Simulation summary

- tetragonal VPO4 (I-4, #82): DFT (PBE) E_f -2.16 eV per atom
- monoclinic RbNaFeO5P (P21/m, #11): r2SCAN meta-GGA total magnetic moment per atom 0.00 μB/atom
- monoclinic BiAg2TeI3 (Pm, #6): r2SCAN+D4 E_f -0.29 eV per atom
- CuSi(OH)6 (P1): r2SCAN+rVV10 (remark: the magnetic order is undecided) maximum local magnetic moment 0.72 μ_B, spontaneous magnetization 0.12 T, min(E_non-FM) − EFM 0.0 meV per magnetic atom
- monoclinic NaHS (P21/m, #11): r2SCAN+rVV10 atomic volume 16.6 Å3/atom
- cubic SnPtLuLi (F-43m, #216): DFT (PBE) theoretical VBM–CBM gap 0.65 eV
- cubic Be2Mo (Fd-3m, #227): r2SCAN meta-GGA atomic volume 10.4 Å3/atom
- orthorhombic Br (Cmcm, #63): r2SCAN+D3 E_f -0.01 eV per atom